PBEsol run on Mg3Zn2O5(010) surface (space group Immm, no. 71), 8.5 Å film finished: nearest-neighbor distance averaged over all atoms = 2.101 Å, slab thickness d between the centres of the outermost atoms = 6.456 Å, smallest interatomic separation = 2.077 Å
PBE run on WMnAs(100) surface (space group P4/nmm, no. 129), 7.5 Å film (remark: doubtful) finished: nearest-neighbor distance averaged over all atoms = 2.475 Å, slab thickness d between the centres of the outermost atoms = 6.082 Å, smallest interatomic separation = 2.401 Å
PBE run on GaAlO3 (space group R-3), (11-20) surface, 7.4 Å film finished: nearest-neighbor distance averaged over all atoms = 1.857 Å, slab thickness d between the centres of the outermost atoms = 6.887 Å, smallest interatomic separation = 1.769 Å
PBEsol run on SnSb(100) surface (space group I-4m2, no. 119), 14.9 Å film finished: nearest-neighbor distance averaged over all atoms = 3.019 Å, slab thickness d between the centres of the outermost atoms = 11.98 Å, smallest interatomic separation = 3.006 Å
PBE run on CoAg(11-20) surface (space group P-6m2, no. 187), 4.1 Å film finished: nearest-neighbor distance averaged over all atoms = 2.480 Å, slab thickness d between the centres of the outermost atoms = 2.949 Å, smallest interatomic separation = 2.118 Å
PBEsol run on In6Sn (space group C2/m), (100) surface, 11.2 Å film finished: nearest-neighbor distance averaged over all atoms = 3.173 Å, slab thickness d between the centres of the outermost atoms = 9.392 Å, smallest interatomic separation = 3.120 Å
LDA run on Zn3S2Se(100) surface (space group Imm2, no. 44), 3.8 Å film finished: nearest-neighbor distance averaged over all atoms = 2.234 Å, slab thickness d between the centres of the outermost atoms = 2.555 Å, smallest interatomic separation = 2.209 Å
PBEsol run on TiGe2O6 (space group C2) (remark: doubtful) finished: nearest-neighbor distance averaged over all atoms = 1.754 Å, average bond length from Ge to its 4 closest atoms = 1.753 Å
PBE run on Mg4CdSe5 (space group R3m), (11-20) surface, 6.4 Å film finished: nearest-neighbor distance averaged over all atoms = 2.549 Å, slab thickness d between the centres of the outermost atoms = 4.759 Å, smallest interatomic separation = 2.513 Å
PBEsol run on MnCoPtNi(110) surface (space group Pmm2, no. 25), 6.4 Å film finished: nearest-neighbor distance averaged over all atoms = 2.465 Å, slab thickness d between the centres of the outermost atoms = 4.557 Å, smallest interatomic separation = 2.412 Å
PBEsol run on KCuMnS2(100) surface (space group I-4m2, no. 119), 7.8 Å film finished: nearest-neighbor distance averaged over all atoms = 2.480 Å, slab thickness d between the centres of the outermost atoms = 9.150 Å, smallest interatomic separation = 2.211 Å
PBE run on lautite (CuAsS), (001) facet, 5.5 Å film finished: nearest-neighbor distance averaged over all atoms = 2.179 Å, slab thickness d between the centres of the outermost atoms = 4.168 Å, smallest interatomic separation = 2.139 Å
PBEsol run on Ba3Al2Si2(100) surface (space group Immm, no. 71), 10.6 Å film finished: nearest-neighbor distance averaged over all atoms = 2.898 Å, slab thickness d between the centres of the outermost atoms = 9.242 Å, smallest interatomic separation = 2.403 Å
PBEsol run on Hf2Au(110) surface (space group I4/mmm, no. 139), 11.3 Å film finished: nearest-neighbor distance averaged over all atoms = 2.865 Å, slab thickness d between the centres of the outermost atoms = 8.941 Å, smallest interatomic separation = 2.839 Å
PBE run on KCaCO3F (space group P-6m2), (11-20) surface, 5.2 Å film finished: nearest-neighbor distance averaged over all atoms = 1.792 Å, slab thickness d between the centres of the outermost atoms = 4.460 Å, smallest interatomic separation = 1.265 Å
PBEsol run on CoNi(001) surface (space group Pmmn, no. 59), 4.3 Å film finished: nearest-neighbor distance averaged over all atoms = 2.296 Å, slab thickness d between the centres of the outermost atoms = 3.240 Å, smallest interatomic separation = 2.296 Å